According to PET-MAD (a learned potential), the Ru (10-11) GB in a 2× supercell with S at both interstitial site 2 and the large-volume substitutional site has a segregation energy per defect of -0.342 eV, a boundary energy of -0.0170 J/m² and an excess volume of 1.18 Å.
According to CCSD(T) at the basis limit, the SiHCl insertion step at the H3Si–SiH2OH bond has an insertion barrier of 6.21 kJ/mol, a reaction energy of -188.22 kJ/mol and a singlet-triplet gap of the attacker of 148.18 kJ/mol.
At the r2SCAN (VASP, relaxed) level, Se_Si on the film side of the a-Ti0.50(Si,Ge)0.50/Si0.5Ge0.5 contact (wide sample 2, site 19, neighbors: 7 Ti + 1 Ge + 1 Si) shows a segregation energy from the bulk of -1.85 eV, a shift of the electron barrier of -0.018 eV and a volume added by the dopant of 3.72 Å³.
At the PET-MAD (a learned potential) level, atomic oxygen on the Ir(111) surface following a 3 L O2 exposure at 400 K shows an adsorption energy of the last O atoms of -2.27 eV and a mean O adsorption energy of -2.57 eV.